crystal & method & remark & result \\
\hline
δ-NbN (100)/ZnSb (001) interface & r2SCAN+rVV10 & this method failed a lab check: work of separation & work of separation 0.847 J/m² \\
AuBr (001)/monoclinic Ga$_{2}$O$_{3}$ (100) interface & r2SCAN+rVV10 & - & work of separation 0.262 J/m²; shortest distance across 3.18 Å; interface dipole -0.284 eV \\